formula	symmetry	case	functional	remark	result	expt.
InTl₃H₄S₄	P1, triclinic	-	r²SCAN+D3(BJ)	doubtful	direction-averaged optical dielectric constant 5.335; polarization-averaged long-wavelength refractive index 2.310	-
InLaTe₂	R3m, rhombohedral	+2% uniaxial strain along [11-20], other dimensions held	DFT-PBEsol	doubtful	direction-averaged optical dielectric constant 11.79; polarization-averaged long-wavelength refractive index 3.434	-
ScRbTeSe	P1, triclinic	-	DFT-PBEsol	-	direction-averaged optical dielectric constant 7.549; polarization-averaged long-wavelength refractive index 2.748	-
BaSr3Mg2P4	Cm	-	DFT-PBEsol	-	direction-averaged optical dielectric constant 8.356; polarization-averaged long-wavelength refractive index 2.891	-
TiSi₃C₄	P4̄m2, tetragonal	-	DFT-PBEsol	doubtful	direction-averaged optical dielectric constant 9.895; mean phonon thermal conductivity κph at a temperature of 300 K 116.8 W/(m K); κL,c(300 K) 55.45 W/(m K); polarization-averaged long-wavelength refractive index 3.146	-
Cs₂P₂S₅O	Imm2, orthorhombic	-	DFT-PBEsol	-	direction-averaged optical dielectric constant 3.428; polarization-averaged long-wavelength refractive index 1.851	-
In₂SSe₂	C2/m, monoclinic	-	DFT-PBEsol	doubtful	direction-averaged optical dielectric constant 10.49; mean phonon thermal conductivity κph at a temperature of 300 K 0.772 W/(m K); isotropic average of the lattice thermal conductivity tensor at room temperature in the absence of isotopic disorder 0.773 W/(m K); polarization-averaged long-wavelength refractive index 3.239	-
AgNO3	R-3c	+1.5% shear strain between [0001] and [11-20]	r²SCAN+D4	-	direction-averaged optical dielectric constant 3.477; polarization-averaged long-wavelength refractive index 1.865	unstrained AgNO3 (Pbca): refractive index = 1.74 (at 589 nm)
ordered Cs₁.₅Rb₀.₅CuP	Pm, monoclinic	-	DFT-PBEsol	doubtful	direction-averaged optical dielectric constant 7.217; polarization-averaged long-wavelength refractive index 2.686	-
InZnCsBr₂Cl₄	C2, monoclinic	-	DFT-PBEsol	-	direction-averaged optical dielectric constant 3.047; polarization-averaged long-wavelength refractive index 1.746	-
ordered Ga₀.₄Sc₀.₆N	R3m, rhombohedral	-	r²SCAN+D3(BJ)-ATM	-	direction-averaged optical dielectric constant 6.152; polarization-averaged long-wavelength refractive index 2.480; Δn (ne − no) -0.066	-
TlRb₃CsBr₅	P1, triclinic	-	DFT (r2SCAN)	-	direction-averaged optical dielectric constant 2.734; polarization-averaged long-wavelength refractive index 1.654	-
GaInZn₄O₇	P6₃/mmc, hexagonal	+3% uniaxial strain along [1-100]	r²SCAN+D3(BJ)-ATM	-	direction-averaged optical dielectric constant 4.177; polarization-averaged long-wavelength refractive index 2.044	-
ordered Cd₀.₇₅Mg₀.₂₅S₀.₅Se₀.₅	P3m1, trigonal	-	DFT-PBEsol	doubtful	direction-averaged optical dielectric constant 6.116; mean phonon thermal conductivity κph at a temperature of 300 K 6.862 W/(m K); phonon thermal conductivity perpendicular to the c-axis at room temperature 7.527 W/(m K); κL,c(300 K) 5.530 W/(m K); isotropic average of the lattice thermal conductivity tensor at room temperature in the absence of isotopic disorder 7.080 W/(m K); polarization-averaged long-wavelength refractive index 2.473	-
scheelite SrWO4	I41/a	-1.5% uniaxial strain along [110]	SOGGA	-	direction-averaged optical dielectric constant 3.587; polarization-averaged long-wavelength refractive index 1.894	unstrained SrWO4 (scheelite, I41/a): refractive index = 1.8807 (single crystal, at 632.8 nm, along c, minimum deviation prism)
IrRbK₂H₆	Fm3̄m, cubic	-	r²SCAN+D3(BJ)-ATM	-	direction-averaged optical dielectric constant 3.176; polarization-averaged long-wavelength refractive index 1.782; Δn (ne − no) 0.000	-
ordered Sn₀.₅Ge₀.₅C	Cmmm, orthorhombic	-	SOGGA11	-	direction-averaged optical dielectric constant 8.749; polarization-averaged long-wavelength refractive index 2.958	-
BiAuF₄	I4₁/amd, tetragonal	-	DFT (r2SCAN)	-	direction-averaged optical dielectric constant 3.592; polarization-averaged long-wavelength refractive index 1.895; Δn (ne − no) 0.005	-
CaBa₂F₆	Immm, orthorhombic	-	r²SCAN+D3(BJ)-ATM	-	direction-averaged optical dielectric constant 2.274; polarization-averaged long-wavelength refractive index 1.508	-
Cs₂SiH₆	Fm3̄m, cubic	-	DFT-PBEsol	-	direction-averaged optical dielectric constant 3.346; polarization-averaged long-wavelength refractive index 1.829; Δn (ne − no) 0.000	-
SbNbO₄	P2₁/c, monoclinic	-	DFT-PBEsol	-	direction-averaged optical dielectric constant 6.165; polarization-averaged long-wavelength refractive index 2.483	SbNbO4 (stibiocolumbite, Pna21): refractive index = 2.42 (at 589 nm, least principal value)
GaInCdSiO₆	R3, rhombohedral	-	DFT-PBEsol	-	direction-averaged optical dielectric constant 4.525; polarization-averaged long-wavelength refractive index 2.127	-
ordered Cd₀.₅Zn₀.₅SiSb₀.₅P₁.₅	P1, triclinic	-	DFT-PBEsol	doubtful	direction-averaged optical dielectric constant 12.94; polarization-averaged long-wavelength refractive index 3.597	-
KIn2TaSe4	I-42m	-	N12	-	direction-averaged optical dielectric constant 7.221; polarization-averaged long-wavelength refractive index 2.687	-